Q: What does RPBE ΔSCF on r²SCAN+rVV10 geometries give for a surface Ti atom (bonded to 5 N; 0.2 Å below the surface's top heavy atom; one of 13 alike) of bare (100) face of TiN (remark: its lab check passed, but had no case like this)?
A: The titanium 2p3/2 core-electron binding energy shift (ΔCEBE) from the same level in the substrate is 0.04 eV.